Computed values

| crystal | symmetry | functional | remark | energy of mixing from BaSbO3 and BaAsO3 in the R-3 structure [meV/atom] |
|---|---|---|---|---|
| Ba2SbAsO6 | Fm-3m, No. 225 | HSE06 | doubtful: the cell and its end members may not have kept one structure | 5.409 |